First-principles data

Compound; Space group; System; Method; Remark; Result
diamond-cubic germanium; Fd-3m; defect pair of a gallium substitutional and an interstitial fluorine atom (Ga_Ge–F_i), at the measured lattice, charge 0, atom: Ge with 1 F at 1.86 Å and 3 Ge at 2.42 to 2.43 Å, 1.9 Å from the defect; r2SCAN ΔSCF; "such values missed their lab check; one k-point can split like atoms by about 0.3 eV"; "core-level Ge 2p binding-energy shift (relative to the perfect crystal) 0.73 eV; initial-state part of the Ge 2p shift (relative to the perfect crystal) 0.53 eV; final-state (screening) part of the Ge 2p shift (relative to the perfect crystal) 0.20 eV"
SiO2 on Si0.75Ge0.25(001) biaxially strained to the Si lattice constant; -; "Ge atom (bonded to 3 Si at 2.42 to 2.71 Å and 1 Ge at 2.44 Å; 3.5 Å from the defect's centre; 6.5 Å into the Si0.75Ge0.25 from the other interface) at a Si vacancy (charge -2; 8.9 Å into the Si0.75Ge0.25 from the interface) in a stack"; PBEsol ΔSCF on HSE06 geometries; "atoms' shifts narrowly missed their lab check; one small model of the interface; the alloy is an ordered stand-in"; "core-level Ge 2p binding-energy shift (relative to the same atom without the defect) -0.86 eV; initial-state part of the Ge 2p shift (relative to the same atom without the defect) -0.77 eV; final-state (screening) part of the Ge 2p shift (relative to the same atom without the defect) -0.09 eV"
rutile germanium oxide; -; defect pair of germanium-site antimony and an oxygen-site vacancy (SbGe–VO), charge +1, atom: Ge with 5 O at 1.80 to 1.90 Å, 2.1 Å from the defect; PBEsol ΔSCF on r2SCAN geometries; such values missed their lab check; core-level Ge 2p binding-energy shift (relative to the perfect crystal) 0.32 eV